- N2H4* dissociation to 2 NH2* on the Ru(0001) surface covered with 9.8 NH per nm², in-plane cell area 1.02 nm²: harmonic transition-state theory on RPBE//rev-vdW-DF2 (remark: the layer rearranges into a higher form than its reference, and a lower one may exist; the barrier may be too high, as the path starts above the reactants' lowest state; the reactant is unbound in this method, so this means little) log10(k_1/s⁻¹), forward step, T = 200 °C 5.3, log10(k_1/s⁻¹), forward step, T = 300 °C 6.5, log10(k_1/s⁻¹), forward step, T = 400 °C 7.4